Computed values

Q: What does r2SCAN ΔSCF on r2SCAN+rVV10 geometries give for an N atom (bonded to 2 C and Zr; N-C 1.37 to 1.45 Å, N-Zr 2.15 Å; one of 2 alike) of intact adsorbed ZrCp(NMe2)3 on (2×2)-O_fcc/Ir(111) at θ_O = 0.25 (coverage 0.98 × 10¹⁴ cm⁻²) (remark: not checked against measurements)?
A: The N 1s XPS chemical shift vs. N bonded to 2 C and Zr in gas-phase CpZr[N(CH3)2]3 (adsorbate-free surface work function added) is 0.14 eV, the initial-state part of the N 1s shift (relative to N bonded to 2 C and Zr in gaseous ZrCp(NMe2)3, after adding the adsorbate-free surface's work function) is 2.43 eV and the final-state (screening) part of the N 1s shift (relative to N bonded to 2 C and Zr in gaseous ZrCp(NMe2)3, after adding the adsorbate-free surface's work function) is -2.29 eV.

Task: estimate the r2SCAN ΔSCF on r2SCAN+rVV10 geometries result for an N atom (in C11H24HfN3; bonded to 2 C and Hf; N-C 1.44 to 1.45 Å, N-Hf 2.04 Å) of reacted HfCp(NMe2)3 (turned into C11H24HfN3 (with H from the slab, on O)) on (-111)-oriented monoclinic ZrO<sub>2</sub> after surface hydroxylation (4.5 × 10¹⁴ OH/cm² in bridging sites) (coverage 0.75 × 10¹⁴ cm⁻²) (remark: not checked against measurements; other products may be lower).
Answer: N 1s core-level shift relative to N bonded to 2 C and one Hf in gas-phase CpHf(NMe2)3 -0.27 eV, initial-state component of the N 1s chemical shift with respect to N with one Hf and 2 C neighbours in cyclopentadienyl tris(dimethylamino)hafnium vapour 0.63 eV and relaxation contribution to the N 1s XPS chemical shift relative to nitrogen bonded to 2 C and one Hf in gas-phase tris(dimethylamido)cyclopentadienylhafnium -0.90 eV

Task: estimate the HSE06 ΔSCF on r2SCAN+rVV10 geometries result for an N atom (bonded to 2 C and Hf, and to Hf of the surface) of intact adsorbed HfCp(NMe2)3 on amorphous HfO<sub>2</sub> with a surface OH density of 6.7 nm⁻² (coverage 0.84 × 10¹⁴ cm⁻²) (remark: not checked against measurements; one small patch, and a learned potential made the glass; at best metastable, as a reacted form is lower; a bond of the surface opens).
Answer: N 1s core-level shift relative to N bonded to 2 C and one Hf in gas-phase CpHf(NMe2)3 -0.12 eV

Q: What does r2SCAN ΔSCF on r2SCAN+rVV10 geometries give for an N atom (in C6H19HfN4; bonded to H, N and Hf; accepting an H bond from O) of the adsorbed product of the step O-Hf(NEtMe)3* + N2H4 → O-Hf(NEtMe)2(NHNH2)* + HNEtMe (earlier: Hf(NEtMe)4 binds at O-H and loses NEtMe as HNEtMe) on α-cristobalite SiO<sub>2</sub>(101) surface with 4.9 single silanol groups per nm² (coverage 0.61 × 10¹⁴ cm⁻²) (remark: not checked against measurements; the product may have lower forms)?
A: The N 1s core-level shift (CLS) from the line of N with bonds to 2 H and to N in gas-phase N<sub>2</sub>H<sub>4</sub> is -1.44 eV, the initial-state N 1s binding energy shift with respect to N bound to 2 H and another N in gaseous N<sub>2</sub>H<sub>4</sub> is 0.68 eV and the core-hole screening contribution to the N 1s binding energy shift with respect to N bound to 2 H and another N in gaseous N<sub>2</sub>H<sub>4</sub> is -2.12 eV.

Task: estimate the HSE06 ΔSCF on r2SCAN geometries result for a N self-interstitial paired with H at an interstitial site in GaN (charge 0, atom: N with 1 N at 1.44 Å and 2 Ga at 1.86 Å, bonded to the defect's own N) (remark: such values missed their lab check).
Answer: N 1s core-level binding energy shift from the defect-free crystal -0.11 eV

Q: What does HSE06 ΔSCF on r2SCAN+rVV10 geometries give for an N atom (bonded to 3 H, and to Al of the surface) of intact adsorbed NH3 on amorphous Al2O3 with 7.2 F per nm² (coverage 0.90 per nm²) (remark: not checked against measurements; one small patch, and a learned potential made the glass; the surface is metastable, as it has a lower form; a bond of the surface opens)?
A: The N 1s chemical shift referenced to the nitrogen atom bonded to 3 H in the free NH<sub>3</sub> molecule is 2.41 eV.

Q: What does r2SCAN ΔSCF give for Zr incorporated on the Si sublattice in β-N<sub>4</sub>Si<sub>3</sub> in P6<sub>3</sub>/m, hexagonal (charge 0, atom: N with 3 Si at 1.76 to 1.77 Å and 1 Zr at 2.83 Å, 2.8 Å from the defect) (remark: such values missed their lab check)?
A: The N 1s XPS chemical shift vs. the equivalent site in the defect-free crystal is 0.41 eV, the N 1s BE shift referenced to the mean over N sites in the pristine host is 0.51 eV, the initial-state N 1s binding-energy shift with respect to the corresponding site in the pristine crystal is 0.55 eV and the final-state contribution to the N 1s core-level shift relative to the same site in the perfect crystal is -0.14 eV.

Task: estimate the HSE06 ΔSCF on r2SCAN+rVV10 geometries result for an N atom (in C6H18HfN3; bonded to 2 C and Hf, and to Ti of the surface) of the adsorbed product of the step Hf(NMe2)4 → Hf(NMe2)3* + NMe2* on pristine (110) facet of rutile-type TiO<sub>2</sub> (coverage 0.87 × 10¹⁴ cm⁻²) (remark: not checked against measurements; the product may have lower forms).
Answer: core-level shift (CLS) of N 1s referenced to the N atom with 2 C and one Hf as nearest neighbors in an isolated Hf(NMe2)4 molecule 1.04 eV

Task: estimate the PBEsol ΔSCF on HSE06 geometries result for an N atom (bonded to 2 Al at 1.84 to 1.90 Å and 2 Ga at 1.95 to 2.00 Å; 1.8 Å from the defect's centre; 1.3 Å into the Al0.25Ga0.75N from the interface at the metal face (0001) of Al0.25Ga0.75N) at an Al dangling bond (backed by three N) (charge +1; 1.2 Å into the Al0.25Ga0.75N from the interface at the metal face (0001) of Al0.25Ga0.75N) in a stack of Al<sub>0.25</sub>Ga<sub>0.75</sub>N capped with Si<sub>3</sub>N<sub>4</sub> on its polar surfaces (remark: atoms' shifts narrowly missed their lab check; one small model of the interface).
Answer: N 1s binding energy minus its average over interior sites of the Al<sub>0.25</sub>Ga<sub>0.75</sub>N without the defect 0.49 eV, initial-state component of the N 1s binding-energy shift, referenced to the average peak position inside the pristine Al<sub>0.25</sub>Ga<sub>0.75</sub>N 0.36 eV and screening contribution to the N 1s core-level shift, referenced to the average inside the Al<sub>0.25</sub>Ga<sub>0.75</sub>N without the defect 0.13 eV

Q: What does PBEsol ΔSCF on r2SCAN+rVV10 geometries give for an N atom (bonded to 3 C, and to Mo of the surface) of intact adsorbed NMe3 on clean Mo(110) surface (coverage 0.89 × 10¹⁴ cm⁻²) (remark: not checked against measurements)?
A: The core-level N 1s binding-energy shift (relative to N bonded to 3 C in gaseous NMe3, after adding the adsorbate-free surface's work function) is 0.28 eV.

Q: What does HSE06 ΔSCF on r2SCAN geometries give for W incorporated on the In sublattice paired with N incorporated on the O sublattice in cubic In<sub>2</sub>O<sub>3</sub> (charge +2, on the In site with 6 O at 2.13 to 2.23 Å, atom: N with 1 W at 1.80 Å and 3 In at 2.32 to 2.39 Å, part of the defect) (remark: such values missed their lab check)?
A: The N 1s core-level binding energy shift relative to substitutional N on the O site in charge state -1 is 2.47 eV.

Task: estimate the r2SCAN ΔSCF result for substitutional N paired with substitutional Ge in Si (charge +1, atom: N with 3 Si at 1.97 Å and 1 Ge at 2.34 Å, part of the defect) (remark: such values missed their lab check; one k-point can split like atoms by about 0.3 eV; less sure, as charge may have moved towards the hole).
Answer: N 1s core-level binding energy shift relative to substitutional N on the Si site in charge state -1 1.76 eV and final-state relaxation contribution to the N 1s BE shift (reference: N on the Si sublattice at charge -1) -0.45 eV

Task: estimate the HSE06 ΔSCF on r2SCAN geometries result for F at an interstitial site paired with N incorporated on the C sublattice in 4H-CSi (4H polytype, charge 0, on the C site with 4 Si at 1.89 Å, atom: N with 4 Si at 1.82 to 2.02 Å and 1 F at 2.21 Å, part of the defect) (remark: such values missed their lab check).
Answer: N 1s core-level binding energy shift relative to substitutional N on the C site in charge state +1 -0.98 eV

Q: What does HSE06 ΔSCF give for an N atom (bonded to 3 Si at 1.71 to 1.76 Å; 1.8 Å from the defect's centre; 2.2 Å into the amorphous Si3N4 from the interface) at a Si dangling bond (backed by two N and one O) (charge +1; 1.9 Å into the amorphous Si3N4 from the interface) in a stack of SiO2 on Si3N4 (remark: atoms' shifts narrowly missed their lab check; one small model of the interface)?
A: The XPS binding-energy shift of N 1s from the same atom's defect-free value is 1.21 eV.

Task: estimate the HSE06 ΔSCF on r2SCAN+rVV10 geometries result for an N atom (in C6H18HfN3; bonded to 2 C and Hf, and to Zn of the surface; one of 2 alike) of the adsorbed product of the step Hf(NMe2)4 → Hf(NMe2)3* + NMe2* on adsorbate-free wurtzite-type ZnO(10-10) (coverage 0.75 × 10¹⁴ cm⁻²) (remark: not checked against measurements; the product may have lower forms).
Answer: core-level shift (CLS) of N 1s referenced to the N atom with 2 C and one Hf as nearest neighbors in an isolated Hf(NMe2)4 molecule 0.60 eV

Task: estimate the PBEsol ΔSCF on HSE06 geometries result for an N atom (bonded to 4 Ga at 1.94 to 1.95 Å; 5.0 Å from the defect's centre; 4.0 Å into the GaN from the interface at the Ga face (0001) of GaN) at interstitial H (charge -1; 5.2 Å into the GaN from the interface at the Ga face (0001) of GaN) in a stack of SiO2 on the polar faces of GaN (remark: atoms' shifts narrowly missed their lab check; one small model of the interface).
Answer: N 1s binding energy minus its average over interior sites of the GaN without the defect -0.32 eV, initial-state component of the N 1s binding-energy shift, referenced to the average peak position inside the pristine GaN -0.34 eV and screening contribution to the N 1s core-level shift, referenced to the average inside the GaN without the defect 0.02 eV

Q: What does r2SCAN ΔSCF on r2SCAN+rVV10 geometries give for an N atom (bonded to 2 C and Ta; accepting an H bond from O; one of 2 alike) of intact adsorbed Ta(NMe2)5 on amorphous InGaZnO4 with 6.9 OH per nm² (coverage 0.86 per nm²) (remark: not checked against measurements; one small patch, and a learned potential made the glass; the surface is metastable, as it has a lower form; at best metastable, as a reacted form is lower)?
A: The core-level N 1s binding-energy shift (relative to N bonded to 2 C and Ta in gaseous Ta(NMe2)5, 1.45, 1.45 and 2.04 Å from its heavy neighbours) is 0.04 eV, the initial-state part of the N 1s shift (relative to N bonded to 2 C and Ta in gaseous Ta(NMe2)5, 1.45, 1.45 and 2.04 Å from its heavy neighbours) is 0.98 eV and the final-state (screening) part of the N 1s shift (relative to N bonded to 2 C and Ta in gaseous Ta(NMe2)5, 1.45, 1.45 and 2.04 Å from its heavy neighbours) is -0.94 eV.

Q: What does PBEsol ΔSCF on HSE06 geometries give for an N atom (bonded to 3 Si at 1.75 to 1.83 Å; 5.5 Å into the amorphous Si3N4 from the interface) in a stack of Si<sub>3</sub>N<sub>4</sub>-on-silicon system with (111) substrate orientation (remark: atoms' shifts narrowly missed their lab check; one small model of the interface)?
A: The N 1s XPS peak shift towards higher binding energy from the average position inside the amorphous Si<sub>3</sub>N<sub>4</sub> is 0.38 eV, the initial-state shift ΔE<sub>B</sub> of the N 1s level relative to its mean in the interior of the amorphous Si<sub>3</sub>N<sub>4</sub> is 0.59 eV and the ΔBE(N 1s) from final-state screening (vs. a-Si<sub>3</sub>N<sub>4</sub> interior average) is -0.21 eV.

Q: What does PBEsol ΔSCF on r2SCAN+rVV10 geometries give for an N atom (in C6H18N3Si; bonded to 2 C and Si; N-C 1.44 to 1.45 Å, N-Si 1.74 Å) of reacted SiH(NMe2)3 (split into C6H18N3Si (on Ru) and H (on Ru)) on clean RuAl(110) (coverage 1.00 × 10¹⁴ cm⁻²) (remark: not checked against measurements; other products may be lower)?
A: The N 1s core-electron binding energy shift (ΔCEBE) from N attached to 2 C and one Si in gaseous (Me2N)3SiH, with the substrate's pre-adsorption work function φ added is -0.80 eV.

Task: estimate the r2SCAN ΔSCF on r2SCAN+rVV10 geometries result for an N atom (in C5H15N2Si; bonded to 2 C and Si) of reacted SiMe2(NMe2)2 (split into C5H15N2Si (on W) and CH3 (on W)) on clean W(110) surface (coverage 0.88 × 10¹⁴ cm⁻²) (remark: not checked against measurements; other products may be lower).
Answer: N 1s XPS chemical shift vs. N bonded to 2 C and Si in BDMADMS vapor with the adsorbate-free surface's work function added -0.46 eV, initial-state part of the N 1s shift (relative to N bonded to 2 C and Si in gaseous SiMe2(NMe2)2, after adding the adsorbate-free surface's work function) 1.49 eV and final-state (screening) part of the N 1s shift (relative to N bonded to 2 C and Si in gaseous SiMe2(NMe2)2, after adding the adsorbate-free surface's work function) -1.95 eV

Task: estimate the HSE06 ΔSCF on r2SCAN geometries result for a B self-interstitial in zinc-blende BN (charge +3, atom: N with 5 B at 1.52 to 1.72 Å, 1.5 Å from the defect) (remark: such values missed their lab check).
Answer: N 1s core-level binding energy shift from the defect-free crystal 3.24 eV

Q: What does PBEsol ΔSCF on r2SCAN+rVV10 geometries give for an N atom (in C2H6N; bonded to 2 C, and to 2 Ru of the surface) of the adsorbed product of the step Ta(NMe2)5 → Ta(NMe2)4* + NMe2* on clean Ru(0001) surface (coverage 0.99 × 10¹⁴ cm⁻²) (remark: not checked against measurements; the product may have lower forms)?
A: The N 1s core-level shift (CLS) referenced to the average of the distinct N sites bonded to 2 C and Ta in a free Ta(NMe2)5 molecule, with the adsorbate-free substrate's work function added is 0.95 eV.

Q: What does r2SCAN ΔSCF on r2SCAN+rVV10 geometries give for an N atom (in N2; bonded to N) of reacted N2O (split into N2 (on Ti) and O (on Si and Ti)) on bare C54-TiSi2(001) (coverage 0.64 per nm²) (remark: not checked against measurements; the thin slab distorts; the surface is metastable, as it has a lower form; other products may be lower)?
A: The ΔBE(N 1s) relative to N-bonded N in N<sub>2</sub>O gas, after adding the adsorbate-free surface work function Φ is -5.85 eV, the initial-state contribution to the N 1s core-level shift relative to N bonded to N in gas-phase N<sub>2</sub>O (work function of the adsorbate-free surface added) is -0.16 eV and the final-state term of the N 1s CLS (ref. N bound to N in gas-phase N<sub>2</sub>O, adsorbate-free surface WF added) is -5.69 eV.

Task: estimate the PBEsol ΔSCF on HSE06 geometries result for an N atom (bonded to 3 Si at 1.73 to 1.77 Å; 4.1 Å into the amorphous Si4O5N2 from the interface) in a stack of Si<sub>4</sub>O<sub>5</sub>N<sub>2</sub>-on-silicon system with (001) substrate orientation (remark: atoms' shifts narrowly missed their lab check; one small model of the interface).
Answer: N 1s XPS peak shift towards higher binding energy from the average position inside the amorphous Si<sub>4</sub>O<sub>5</sub>N<sub>2</sub> 0.30 eV, initial-state shift ΔE<sub>B</sub> of the N 1s level relative to its mean in the interior of the amorphous Si<sub>4</sub>O<sub>5</sub>N<sub>2</sub> 0.43 eV and ΔBE(N 1s) from final-state screening (vs. a-Si<sub>4</sub>O<sub>5</sub>N<sub>2</sub> interior average) -0.13 eV

Q: What does PBEsol ΔSCF on r2SCAN+rVV10 geometries give for an N atom (in NH2; bonded to 2 H, and to 2 Rh of the surface; one of 2 alike) of the adsorbed product of the step N2H4 → NH2* + NH2* (N2H4 dissociates at its N-N bond) on bare Rh(111) (coverage 1.01 per nm²) (remark: not checked against measurements; the product may have lower forms)?
A: The vacuum-referenced N 1s binding-energy shift (work function of the adsorbate-free surface added) vs. gas-phase N<sub>2</sub>H<sub>4</sub> (N bonded to 2 H and N) is -2.52 eV.

Task: estimate the PBEsol ΔSCF on r2SCAN+rVV10 geometries result for an N atom (bonded to 2 C and Hf, and to Si of the surface; one of 3 alike) of intact adsorbed Hf(NMe2)4 on adsorbate-free CoSi<sub>2</sub>(111) cut to expose an intact Si-Co-Si sandwich layer (coverage 0.91 × 10¹⁴ cm⁻²) (remark: not checked against measurements).
Answer: N 1s CLS (reference: N bonded to 2 C and Hf in gaseous Hf(NMe2)4, adsorbate-free surface WF added) 1.21 eV

Task: estimate the HSE06 ΔSCF on r2SCAN geometries result for a vacant O site paired with N incorporated on the O sublattice in hexagonal La<sub>2</sub>O<sub>3</sub> (charge -1, on the O site with 6 La at 2.73 Å and the O site with 4 La at 2.37 to 2.45 Å, atom: N with 4 La at 2.33 to 2.39 Å and 3 O at 2.97 Å, part of the defect) (remark: such values missed their lab check).
Answer: N 1s core-level binding energy shift relative to substitutional N on the O site in charge state -1 -0.06 eV

Task: estimate the r2SCAN ΔSCF on r2SCAN+rVV10 geometries result for an N atom (bonded to 2 C and Si, and to Ga of the surface) of intact adsorbed SiMe3(NMe2) on clean GaAs(110) (coverage 0.74 × 10¹⁴ cm⁻²) (remark: not checked against measurements).
Answer: N 1s CLS (reference: N bonded to 2 C and 1 Si in gaseous TMSDMA) 0.70 eV, initial-state shift ΔE<sub>init</sub>(N 1s) relative to N bonded to 2 C and Si in a free Me3SiNMe2 molecule 2.81 eV and final-state component of the N 1s CLS vs N bonded to 2 C and Si in Me3SiNMe2(g) -2.11 eV

Task: estimate the r2SCAN ΔSCF result for N incorporated on the O sublattice in β-Ga<sub>2</sub>O<sub>3</sub> in C2/m, monoclinic (charge +1, on the O site with 3 Ga at 1.84 to 1.94 Å, atom: N with 1 O at 1.56 Å and 3 Ga at 1.96 to 2.04 Å, part of the defect) (remark: such values missed their lab check).
Answer: N 1s core-level binding energy shift relative to substitutional N on the O site in charge state -1 4.08 eV, initial-state contribution to the N 1s core-level shift relative to substitutional N on the O site in charge state -1 3.94 eV and final-state relaxation contribution to the N 1s BE shift (reference: N on the O sublattice at charge -1) 0.14 eV